Calculated properties

Crystal, Case, Functional, Average length of the stretching bonds [Å]
OH-terminated α-cristobalite SiO2(101) with 4.9 single Si-OH groups per nm², "band of the symmetric Si-C stretch of CH3 bonded to Si (mixed with the symmetric Si-O stretch of O bonded to two Si; one mode per cell) at the reacting site before the step O-SiMe3* + AlMe3 → O-AlMe2* + SiMe4 (earlier: SiMe3(NMe2) binds at O-H and loses NMe2 as HNMe2), 1.6 nm² cell", DFT-PBEsol, 1.864